DFT results

r2SCAN+rVV10 run on P4/nmm BiOCl(001) on R3m MoS2(0001) finished: W_sep = 0.266 J/m², shortest distance across the interface = 3.42 Å, dipole-induced potential shift at the interface = -0.0954 eV